Crystal	Case	Theory	Remark	Segregation energy from the film's middle (negative if favorable) [eV per Mg]
a free-standing (101) film of 6 cation layers cut from anatase (I41/amd) TiO2	2×1 cell, bare, doped with 1 Mg for Ti and 1 O vacancy per 39 Å² cell, dopants in the second cation layer	one-shot HSE06 on r2SCAN+rVV10 orbitals and geometries	the same calculation in r2SCAN+rVV10 missed its lab check	-0.030